Within HSE03, ordered Zr0.5Ti0.5Te2 in P2/m, No. 10 is found to have a density of states N(E) averaged over approximately E_F ± 0.4 eV of 0.292 states/eV per atom.
Within r2SCAN, the point defect Cr_V (8-fold site) in V5BGe3 in P63/mcm, No. 193 (1/20 substitution) is found to have a density of states N(E) averaged over approximately E_F ± 0.4 eV of 0.727 states/eV per atom.
BaAu3Si in R3, No. 146 was studied in PBEsol, where its density of states N(E) averaged over approximately E_F ± 0.4 eV equals 0.343 states/eV per atom.
The neutral point defect Ca_Ir in CaIrCoSi2 in I-4m2, No. 119 (25-atom supercell) was studied in PBEsol, where its density of states N(E) averaged over approximately E_F ± 0.4 eV equals 0.547 states/eV per atom.
Within HSE03, a neutral Sc-on-Pd antisite in Sc4PdNi2Ag in R-3m (32-atom cell) is found to have a density of states N(E) averaged over approximately E_F ± 0.4 eV of 0.611 states/eV per atom.
The neutral point defect Sb_Pt in MgPt4PdSb in P4/mmm, No. 123 (28-atom supercell) was studied in r2SCAN, where its density of states N(E) averaged over approximately E_F ± 0.4 eV equals 0.320 states/eV per atom.
Within mBEEF, Ga4N2AsSb in P-4m2, No. 115 (remark: doubtful) is found to have a density of states N(E) averaged over approximately E_F ± 0.4 eV of 0.178 states/eV per atom.
A neutral Si vacancy in Fe13Si3 in Pm-3m (32-atom cell) was studied in PBEsol, where its density of states N(E) averaged over approximately E_F ± 0.4 eV equals 0.978 states/eV per atom, its DOS spin polarization near E_F equals 3.09 %, its cell spin magnetic moment equals 50.22 μB and its highest spin magnetic moment among all atomic sites equals 2.400 μB.